Calculated properties

Calculations on a F-on-Se substitution in BaSe2 (barium diselenide) (C2/c) with HSE yield an ε(0/+) − E_v of 0.45 eV, a donor ionization energy (0/+) of 1.19 eV, an acceptor ionization energy (-/0) of 0.61 eV and an E_c − ε(-/0) of 1.03 eV.

Calculations on a Ba-on-Rb substitution in Rb2YScTe4 (P2/m) (Wyckoff 1e, x = 0.5, y = 0.5, z = 0) with HSE yield an ε(0/+) − E_v of 1.70 eV and a donor ionization energy (0/+) of 0.06 eV.

Calculations on Cl on O's site in BiBO3 (P21/c) (site 4e at 0.17 0.62 0.47) with DD-RSH-CAM yield an ε(0/+) − E_v of 4.20 eV and a donor ionization energy (0/+) of 1.18 eV.

With r²SCAN with HSE06 band edges, we obtain for an O interstitial in Ra2B5O9I (Pnn2) (remark: further charges may be stable) an ε(2-/0) − E_v of 2.55 eV and an E_c − ε(2-/0) of 2.80 eV.

With HSE, we obtain for a Si-on-Al substitution in ordered Ga0.5Al0.5N (I-42d) an ε(0/+) − E_v of 4.18 eV and a donor ionization energy (0/+) of 0.05 eV.

With HSE, we obtain for P vacancy in Al4(P2S6)3 (C2) (site 4c at 0.19 0.19 0.17) an ε(-/+) − E_v of 1.77 eV and an E_c − ε(-/+) of 1.44 eV.

Calculations on a Hf interstitial in MgHf2O5 (Cmcm) with r²SCAN with HSE06 band edges (remark: further charges may be stable) yield an ε(3+/4+) − E_v of 4.35 eV, an E_c − ε(3+/4+) of 2.10 eV, an ε(2+/3+) − E_v of 4.41 eV, an E_c − ε(2+/3+) of 2.04 eV, an ε(+/2+) − E_v of 4.88 eV and an E_c − ε(+/2+) of 1.57 eV.

With r²SCAN with HSE06 band edges, we obtain for a K-on-Ba substitution in BaAg2PdF6 (C2/m) an acceptor ionization energy (-/0) of 1.20 eV and an E_c − ε(-/0) of 2.09 eV.

With r²SCAN with HSE06 band edges, we obtain for Si vacancy in BaSi7P10 (P1) (site 1a at 0.49 0.64 0.52) (remark: further charges may be stable) an ε(0/2+) − E_v of 0.12 eV, an E_c − ε(0/2+) of 1.26 eV, an ε(2-/0) − E_v of 1.11 eV and an E_c − ε(2-/0) of 0.27 eV.

With HSE, we obtain for Li on Cd's site in CuCdAlTe3 (Cm) an acceptor ionization energy (-/0) of 0.04 eV and an E_c − ε(-/0) of 1.47 eV.

With HSE, we obtain for the H interstitial in WN2 (tungsten dinitride) (Fd-3m) an ε(0/+) − E_v of 1.38 eV and a donor ionization energy (0/+) of 0.00 eV.

With r²SCAN+rVV10 with HSE06 band edges, we obtain for interstitial H in BaTeS3 (Pnma) an ε(-/+) − E_v of 1.58 eV and an E_c − ε(-/+) of 1.10 eV.